DFT results

Formula	Symmetry	Case	Method	Remark	Result
monoclinic C1 Fe1 Ga1 Mn2	P2/m	B substituting for C, 1/6 substitution	HSEsol	-	DOS within ~0.4 eV of EF 0.248 states/eV per atom; spin polarization near EF -18.42 %; total magnetic moment per cell 54.59 Bohr magnetons; maximum spin magnetic moment on a single atom 3.413 Bohr magnetons
Mo4Cr3	P6/mmm	-	r²SCAN+rVV10	-	DOS within ~0.4 eV of EF 0.889 states/eV per atom
trigonal ordered Hf₀.₇₅Ti₀.₂₅Se₂	P3̄m1	neutral Se vacancy (site 3 of 4), simulation box of 36 atoms	rVV10	-	DOS within ~0.4 eV of EF 0.329 states/eV per atom
hexagonal Mg2 Rh1 Sn1	P6₃/mmc	Au substituting for Rh, 1/8 substitution	r²SCAN+rVV10	-	DOS within ~0.4 eV of EF 0.284 states/eV per atom
NbWS3Te	Pmm2	Sb substituting for W (10-fold site), 1 in 4	HSEsol+SOC	-	DOS within ~0.4 eV of EF 0.272 states/eV per atom
ScTe3	-	neutral Sc vacancy in a sheet, 32-atom cell	r²SCAN+SOC	doubtful	DOS within ~0.4 eV of EF 0.397 states/eV per atom
cubic Cd1 Er1 Ni4	F4̄3m	-	DFT (r2SCAN)	-	DOS within ~0.4 eV of EF 1.311 states/eV per atom; spin polarization near EF -60.31 %; maximum spin magnetic moment on a single atom 2.805 Bohr magnetons
tetragonal Ca1 Ge1 Nb1	I4/mmm	-	DFT (PBEsol)	-	DOS within ~0.4 eV of EF 0.590 states/eV per atom
cubic Cr4 Hf1 Mo1	F4̄3m	Na substituting for Hf, 1/4 substitution	BEEF-vdW	-	DOS within ~0.4 eV of EF 0.889 states/eV per atom
Rh3Al	I4/mmm	Pb substituting for Al, 1 in 8	optPBE-vdW	-	DOS within ~0.4 eV of EF 0.913 states/eV per atom
WRh5	Amm2	neutral Rh vacancy (site 5 of 5), 36-atom cell	hybrid DFT (HSE06)	-	DOS within ~0.4 eV of EF 0.777 states/eV per atom
monoclinic Ba4 In2 O1	P2₁/m	N substituting for O, 1/4 substitution	DFT (r2SCAN)	-	DOS within ~0.4 eV of EF 0.716 states/eV per atom
Hf3ZrN2	C2/m	neutral Zr vacancy, 36-atom cell	DFT (PBEsol)	-	DOS within ~0.4 eV of EF 0.679 states/eV per atom
tetragonal Au1 N1 Rh1 Sr2	P4/mmm	O substituting for N, 1/6 substitution	v2-sregTM	-	DOS within ~0.4 eV of EF 0.396 states/eV per atom
cubic Ca1 Cu1 O6 Sc1 Sr1	F4̄3m	-	MS-PBEl	-	DOS within ~0.4 eV of EF 0.398 states/eV per atom
tetragonal Mn1 Sn2	I4/mcm	Lu substituting for Sn, 1/16 substitution	HSE03	-	DOS within ~0.4 eV of EF 0.456 states/eV per atom; spin polarization near EF -17.66 %; total magnetic moment per cell 32 Bohr magnetons; maximum spin magnetic moment on a single atom 4.319 Bohr magnetons
tetragonal Ni1 V8	I4/mmm	-	DFT (r2SCAN)	-	DOS within ~0.4 eV of EF 1.136 states/eV per atom
Ca3YNi8	Cm	neutral Ca-on-Ni antisite (site 2 of 4), 36-atom cell	DFT (r2SCAN)	-	DOS within ~0.4 eV of EF 0.743 states/eV per atom
tetragonal Ca2 Ge4 Ni1 Pt3	P4̄m2	neutral Ge vacancy (site 2 of 3), simulation box of 30 atoms	DFT (r2SCAN)	-	DOS within ~0.4 eV of EF 0.523 states/eV per atom
tetragonal Co1 Mo1 Ni2	I4/mmm	neutral Co-on-Ni antisite defect, simulation box of 36 atoms	DFT (r2SCAN)	-	DOS within ~0.4 eV of EF 1.102 states/eV per atom
orthorhombic B4 Ta3	Immm	-	AM05	-	DOS within ~0.4 eV of EF 0.273 states/eV per atom
rhombohedral Al7 Au2 Y3	R3̄m	Li substituting for Au, 25% Li doping	WC	-	DOS within ~0.4 eV of EF 0.386 states/eV per atom
trigonal Al3 Mo2 Zn9	P3̄m1	neutral Al-on-Mo antisite defect, simulation box of 42 atoms	vdW-DF-cx	-	DOS within ~0.4 eV of EF 0.255 states/eV per atom
monoclinic Ga1 Mg3 Zn8	Cm	neutral Zn vacancy (site 2 of 6), simulation box of 36 atoms	r²SCAN+D3(BJ)-ATM	-	DOS within ~0.4 eV of EF 0.274 states/eV per atom